{"compound": "SrO2", "space_group": "Fm-3m", "system": "at 4 GPa", "method": "r2SCAN", "remark": "doubtful: a missing or small moment may come from starting with too little spin, or none", "D(E) averaged from about 0.2 eV below to about 0.2 eV above EF [states/eV per atom]": 2.495, "Fermi velocity averaged over the Fermi surface [10⁵ m/s]": 1.584, "H − H(I4/mmm) [meV atom⁻¹]": 975.6}
{"compound": "tetragonal Cu2S", "system": "+0.5% uniaxial strain along [110]", "method": "LDA", "electron effective mass m* [mₑ]": 0.25}
{"compound": "ordered As2S1.5Te1.5", "space_group": "C2/m", "method": "r²SCAN+rVV10", "a-axis lattice constant [Å]": 19.97, "b lattice parameter [Å]": 3.842, "unit cell dimension c [Å]": 6.523, "calculated density [g cm⁻³]": 5.183, "⟨dNN⟩ [Å]": 2.572, "β angle of the conventional unit cell [degrees]": 94.35}
{"compound": "ordered Ti0.25Zr0.75O2", "space_group": "C222", "method": "PBE", "remark": "without LO-TO splitting", "highest phonon wavenumber at q = 0 (without LO–TO splitting) [cm-1]": 788}
{"compound": "ordered GeS0.5Se0.5", "space_group": "Pmn21", "method": "LDA", "electron effective mass m* [mₑ]": 0.28}
{"compound": "V3Pd12Ga", "space_group": "P-6m2", "method": "PBE", "maximum local spin moment [μ_B]": 1.170}
{"compound": "ZrSi5C6", "space_group": "P3m1", "method": "GFN1-xTB (tight binding)", "computed minimum direct band gap [eV]": 1.087}
{"compound": "MnBiTe3", "space_group": "C2/m", "method": "r²SCAN+rVV10", "maximum local spin moment [μ_B]": 3.484}
{"compound": "TaNbSb2", "space_group": "P1", "system": "P1 order with 69% unlike pairs", "method": "PBEsol", "volume [Å3/atom]": 20.7}
{"compound": "Ge3HfTi2O9", "space_group": "P4mm", "method": "PBE", "lowest Γ-point phonon frequency excluding acoustic modes (imaginary reported as negative) [cm-1]": -150.4}
{"compound": "Th2Sb2TeSe", "space_group": "P21/m", "system": "at 3 GPa", "method": "r2SCAN", "a-axis lattice constant [Å]": 8.661, "b lattice parameter [Å]": 4.306, "unit cell dimension c [Å]": 8.873, "calculated density [g cm⁻³]": 9.173, "⟨dNN⟩ [Å]": 3.091}
{"compound": "galena (PbS)", "space_group": "Fm-3m", "system": "started as R3m", "method": "PBE", "E_form [eV/atom]": -0.64, "experiment": "formation enthalpy -0.5203 eV/atom (298 K)"}
{"compound": "K2ZrO3", "space_group": "Pnma", "system": "+6.75% shear strain between [001] and [010]", "method": "GLLB-SC", "electron effective mass m* [mₑ]": 0.59}
{"compound": "Sc5In2N7", "space_group": "C2/m", "method": "r2SCAN", "remark": "doubtful", "directionally averaged hole effective mass (harmonic mean) [mₑ]": 0.655}
{"compound": "In2GaP2Bi", "space_group": "P3m1", "system": "-1% biaxial strain in the (0001) plane", "method": "r2SCAN", "volume [Å3/atom]": 27.2}
{"compound": "bcc Cs", "system": "-3% biaxial strain in the (111) plane", "method": "PBE+SOC", "D(E) averaged from about 0.2 eV below to about 0.2 eV above EF [states/eV per atom]": 0.936, "Fermi velocity averaged over the Fermi surface [10⁵ m/s]": 6.574, "half-trace of the in-plane stress tensor (compression negative) [GPa]": -0.424}